Simulation summary

ThOS in P4/nmm, No. 129, electrons as charge carriers by r2SCAN+SOC -> thermoelectric power (TEP) at 300 K with doping of 1e+18 per cubic centimetre -414 uV/K, thermoelectric power (TEP) at 300 K with doping of 1e+19 per cubic centimetre -222 uV/K, thermoelectric power (TEP) at 300 K with doping of 1e+20 per cubic centimetre -73 uV/K
BaCaMg2Si2 in P-3m1, No. 164, temp. 300 K by DFT-r2SCAN (remark: metallic, and in good metals electrons carry most of the heat; the lattice part leaves out scattering by electrons, so may be too high) -> a-axis lattice thermal conductivity 2.2 W/mK, lattice thermal conductivity κ_l in the b direction 2.2 W/mK, c-axis lattice thermal conductivity 0.96 W/mK